DFT results

WIr5 (Amm2, orthorhombic)
functional: r2SCAN
longest W–X distance (X = first-shell neighbor): 2.772 Å

WCoRu3 (Cm), +0.5% uniaxial strain along [001]
functional: r2SCAN
longest W–X distance (X = first-shell neighbor): 2.727 Å
⟨ε_⊥⟩: -0.166 %

W3MoSe4Te4 (Pm), +3% biaxial strain in the (001) plane
functional: r²SCAN+D3(BJ)
longest W–X distance (X = first-shell neighbor): 2.982 Å
out-of-plane strain ε_⊥ for the (001) orientation: -3.470 %

NbWRu2Ni4Si10 (C2), at 1.5 GPa
functional: r2SCAN
longest W–X distance (X = first-shell neighbor): 2.908 Å
(V − V_0)/V_0: -0.807 %

wolframite-type MgWO4 (P2/c), -0.75% uniaxial strain along [100]
functional: PBEsol
longest W–X distance (X = first-shell neighbor): 2.121 Å
⟨ε_⊥⟩: 0.228 %

RuWMoO8 (Cm, monoclinic), +1.5% equibiaxial strain in (100)
functional: PBEsol
longest W–X distance (X = first-shell neighbor): 2.060 Å
out-of-plane strain ε_⊥ for the (100) orientation: -0.810 %

Ta2WVS8 (Imm2, orthorhombic), 1 GPa
functional: r²SCAN+D3(BJ)
longest W–X distance (X = first-shell neighbor): 2.409 Å
(V − V_0)/V_0: -2.008 %

W3Mo2Ru3 (Pm, monoclinic), 15 GPa
functional: r2SCAN
longest W–X distance (X = first-shell neighbor): 3.373 Å
(V − V_0)/V_0: -4.451 %

NbWCN (Pm, monoclinic), -1% equibiaxial strain in (001)
functional: r2SCAN
longest W–X distance (X = first-shell neighbor): 2.102 Å
out-of-plane strain ε_⊥ for the (001) orientation: 0.767 %

beta-tungstia (Pbcn, orthorhombic)
functional: HSE06
longest W–X distance (X = first-shell neighbor): 2.110 Å

Ta7W (Cmmm, orthorhombic), uniaxially strained by -1% along [100]
functional: r2SCAN
longest W–X distance (X = first-shell neighbor): 2.804 Å
⟨ε_⊥⟩: 0.384 %

WMo3VC5 (Amm2, orthorhombic), uniaxially strained by +2% along [001]
functional: r2SCAN
longest W–X distance (X = first-shell neighbor): 2.201 Å
⟨ε_⊥⟩: -0.427 %

W3MoS8 (Imm2), -1% biaxial strain in the (010) plane
functional: r²SCAN+D3(BJ)
longest W–X distance (X = first-shell neighbor): 2.399 Å
out-of-plane strain ε_⊥ for the (010) orientation: 0.375 %

Nb11W (Immm, orthorhombic), uniaxially strained by +0.75% along [010]
functional: r2SCAN
longest W–X distance (X = first-shell neighbor): 2.817 Å
⟨ε_⊥⟩: -0.334 %

W3MoO12 (Pmmm), +1.6% biaxial strain in the (010) plane
functional: r2SCAN
longest W–X distance (X = first-shell neighbor): 1.933 Å
out-of-plane strain ε_⊥ for the (010) orientation: -1.224 %

WCo2 (C2/m, monoclinic), 6 GPa
functional: r2SCAN
longest W–X distance (X = first-shell neighbor): 2.762 Å
(V − V_0)/V_0: -1.883 %